Calculated properties

Compound; System; Method; Remark; Intrinsic coercive field from the path's steepest slope (forward) [MV/cm]; Intrinsic coercive field from the path's steepest slope (backward) [MV/cm]
wurtzite AlN with 4.17% B on the cation sublattice; (0001) epitaxial film, biaxial strain of +3%, alloy modelled by one Al46B2N48 SQS, spatially uniform P reversal passing through hexagonal BN-like layers; r²SCAN+rVV10; "this method missed its lab check; real films switch at far lower fields"; 25.8; 25.9
polar orthorhombic (Pca21) HfO2 with Y on 6.25% of the cation sites, Ce on 3.12% of the cation sites and compensating vacancies on 1.56% of the O sites; stress-free, one quasi-random Hf29Y2CeO63 cell, uniform polarization reversal through the tetragonal structure; r²SCAN+rVV10; "this method missed its lab check; real films switch at far lower fields"; 14.2; 11.2